Simulation summary

r2SCAN gives monoclinic InRb$_{2}$CsBr$_{2}$Cl$_{2}$ (P2/m) a mean electronic relative permittivity of 2.777 and a long-wavelength refractive index (mean over directions) of 1.667.
PBEsol predicts that K2In2SiGe3O12 (P1) has a mean electronic relative permittivity of 3.483 and a long-wavelength refractive index (mean over directions) of 1.866.
PBEsol predicts that Cs2Rb2OIBr (I4mm, tetragonal) (remark: doubtful) has a mean electronic relative permittivity of 2.999 and a long-wavelength refractive index (mean over directions) of 1.732.
r2SCAN+D3(BJ) gives monoclinic Sn$_{3}$Ca$_{2}$O$_{8}$ (C2/m) (under uniaxial strain of +2% in the [010] direction) a mean electronic relative permittivity of 3.460 and a long-wavelength refractive index (mean over directions) of 1.860.
r2SCAN gives MgZn3Si4O12 (C2) a mean electronic relative permittivity of 2.498 and a long-wavelength refractive index (mean over directions) of 1.581.
r2SCAN gives monoclinic Pd$_{2}$P$_{4}$S$_{11}$O (P2) a mean electronic relative permittivity of 6.879 and a long-wavelength refractive index (mean over directions) of 2.623.
r2SCAN+D4 gives CdBeSSe (Pmn21) (+0.8% biaxial strain in the (001) plane) a mean electronic relative permittivity of 5.622 and a long-wavelength refractive index (mean over directions) of 2.371.
r2SCAN+D3(BJ)-ATM gives monoclinic Zn$_{2}$Sb$_{2}$O$_{7}$ (C2/m) a mean electronic relative permittivity of 3.620 and a long-wavelength refractive index (mean over directions) of 1.903.
PBEsol gives CsTaOBr3Cl (P1, triclinic) a mean electronic relative permittivity of 4.035 and a long-wavelength refractive index (mean over directions) of 2.009.
PBEsol predicts that trigonal ordered KTaSe$_{0.5}$S$_{1.5}$ (P3m1) (remark: doubtful) has a mean electronic relative permittivity of 10.59 and a long-wavelength refractive index (mean over directions) of 3.254.
r2SCAN predicts that monoclinic BiMg$_{4}$SbN$_{6}$ (Cm) has a mean electronic relative permittivity of 5.764 and a long-wavelength refractive index (mean over directions) of 2.401.
PBEsol gives triclinic ordered Mg$_{0.5}$Zn$_{0.5}$Se$_{0.375}$S$_{0.625}$ (P1) a mean electronic relative permittivity of 5.307 and a long-wavelength refractive index (mean over directions) of 2.304.
r2SCAN predicts that monoclinic SnPbSSe (Cm) (remark: doubtful) has a mean electronic relative permittivity of 12.10 and a long-wavelength refractive index (mean over directions) of 3.478.
r2SCAN+D3(BJ)-ATM gives monoclinic SiO$_{2}$ (C2) a mean electronic relative permittivity of 1.976 and a long-wavelength refractive index (mean over directions) of 1.406. In the lab, SiO2 (amorphous) shows an electronic permittivity of 2.15 (high-frequency dielectric constant) and a refractive index of 1.46 (infrared).
LDA predicts that InSiO3 (P-31m) has a mean electronic relative permittivity of 3.796, a long-wavelength refractive index (mean over directions) of 1.948 and a birefringence (extraordinary less ordinary index) of 0.054.
PBEsol gives cubic ordered Hf$_{0.25}$Ti$_{0.75}$RhAs (P-43m) (remark: doubtful) a mean electronic relative permittivity of 18.25 and a long-wavelength refractive index (mean over directions) of 4.272.
r2SCAN predicts that triclinic GaKGeSeS$_{3}$ (P1) has a mean electronic relative permittivity of 4.692 and a long-wavelength refractive index (mean over directions) of 2.166.
r2SCAN predicts that monoclinic AuAg$_{3}$CsRbAs$_{2}$ (Cm) (same cell size and shape as RbCsAg$_{3}$AuP$_{2}$) (remark: doubtful) has a mean electronic relative permittivity of 7.968 and a long-wavelength refractive index (mean over directions) of 2.823.
r2SCAN gives tetragonal MgCaRb$_{2}$As$_{2}$ (P-4m2) (same cell size and shape as Rb$_{2}$CaMgSb$_{2}$) (remark: doubtful) a mean electronic relative permittivity of 5.920 and a long-wavelength refractive index (mean over directions) of 2.433.
PBEsol predicts that Y2ScInN4 (Cmmm) (+2.4% biaxial strain in the (001) plane) (remark: doubtful) has a mean electronic relative permittivity of 10.42 and a long-wavelength refractive index (mean over directions) of 3.228.
r2SCAN predicts that cubic ScSrBaSbO$_{6}$ (F-43m) has a mean electronic relative permittivity of 4.036, a long-wavelength refractive index (mean over directions) of 2.009 and a birefringence (extraordinary less ordinary index) of 0.000.
PBEsol gives MgZn4Se5 (I-4m2) (on the lattice of MgZn4S5) a mean electronic relative permittivity of 6.657, a long-wavelength refractive index (mean over directions) of 2.580 and a birefringence (extraordinary less ordinary index) of -0.027.
PBEsol predicts that tetragonal Ag$_{3}$NaBr$_{3}$I (P4/mmm) has a mean electronic relative permittivity of 5.850 and a long-wavelength refractive index (mean over directions) of 2.419.
r2SCAN+D4 gives orthorhombic Al$_{2}$BaTe$_{2}$Se$_{2}$ (Pnc2) a mean electronic relative permittivity of 5.297 and a long-wavelength refractive index (mean over directions) of 2.301.